Simulation summary

We ran AM05 on Cu<sub>2</sub>LiS<sub>3</sub>SeV (Cm) and found that its calculated band gap is 0.9 eV.

When In<sub>2</sub>Mg<sub>2</sub>Sr (I4/mmm) is calculated with HISS, the calculated band gap is 0.0 eV.

We ran HSE06 hybrid DFT on wurtzite CdS and found that its calculated band gap is 2.2 eV. As measured, it has a band gap of 2.4 eV (bulk).

When GaTiZr<sub>4</sub> (P4/mmm) is calculated with HISS, the calculated band gap is 0.0 eV.

When wurtzite SZn (P6<sub>3</sub>mc) (+2% isotropic strain within the (10-10) plane) is calculated with HSE06 hybrid DFT, the calculated band gap is 3.2 eV. Experimentally, unstrained SZn (2H, P63mc) has a band gap of 3.91 eV (2 K, gap at Gamma).

We ran r2SCAN meta-GGA on NbO<sub>6</sub>Rb<sub>2</sub>Ta (R3m) (keeping the K<sub>2</sub>TaNbO<sub>6</sub> lattice) and found that its calculated band gap is 2.5 eV.

When CaGeLa<sub>2</sub>N (P4/mmm) is calculated with LDA+SOC, the calculated band gap is 0.0 eV.

When Na2LiH3I2ClBr3 (P1) is calculated with DD-RSH-CAM+SOC, the calculated band gap is 6.5 eV.